{"formula": "Tl₆SeI₄ (thallium selenide iodide)", "sg": "P4/mnc, no. 128", "xc": "r2SCAN+rVV10 and r2SCAN", "mean longitudinal polar phonon [meV]": 13}
{"formula": "Ca3MgO4", "sg": "Cmmm", "xc": "HSE", "electronic permittivity": 3.33, "refractive index": 1.83, "birefringence": 0.002, "reflectance below the gap": 0.085, "electronic polarisability [Å³ per formula unit]": 10.6}
{"formula": "TlAlCl₄ (thallium(I) tetrachloroaluminate)", "sg": "Pnma, no. 62", "case": "n-type conduction", "xc": "HSE06 with spin–orbit coupling", "Seebeck coefficient at 900 K (doping 1e+18 per cm³) [μV/K]": -750, "Seebeck coefficient at 900 K (doping 1e+19 per cm³) [μV/K]": -552, "Seebeck coefficient at 900 K (doping 1e+20 per cm³) [μV/K]": -353, "Seebeck coefficient at 900 K (doping 1e+21 per cm³) [μV/K]": -148}
{"formula": "InAlF₄", "sg": "C2/c, no. 15", "case": "p-type conduction", "xc": "HSE06 with spin–orbit coupling", "Seebeck coefficient at 600 K (doping 1e+18 per cm³) [μV/K]": 644, "Seebeck coefficient at 600 K (doping 1e+19 per cm³) [μV/K]": 446, "Seebeck coefficient at 600 K (doping 1e+20 per cm³) [μV/K]": 248, "Seebeck coefficient at 600 K (doping 1e+21 per cm³) [μV/K]": 68}
{"formula": "Ba₄OF₆", "sg": "P4₂/nmc, no. 137", "xc": "HSE", "electronic permittivity": 2.33, "refractive index": 1.53, "birefringence": 0.015, "reflectance below the gap": 0.044, "electronic polarisability [Å³ per formula unit]": 17.4}
{"formula": "ZnNi₂IrO₆", "sg": "R3, no. 146", "xc": "r2SCAN+U and HSE06", "highest polar longitudinal frequency [cm-1]": 688}
{"formula": "WCoP₂", "sg": "P6₃/mmc, no. 194", "xc": "r²SCAN", "resistivity rise at 300 K [% per K]": 0.39, "resistivity at 77 K [μΩ cm]": 3.3, "resistivity of 8nm wire along best of three axes at 300 K [μΩ cm]": 27, "current weighted mean free path at 300 K [nm]": 5.0, "Drude lifetime at 300 K [fs]": 9.3, "electronic thermal conductivity by Wiedemann Franz at 300 K [W/(m K)]": 28}
{"formula": "laurionite-type barium hydroxide chloride", "xc": "r²SCAN", "energy above hull [meV/atom]": 0.0, "cohesive energy [eV/atom]": 4.47, "density [g/cm³]": 4.34}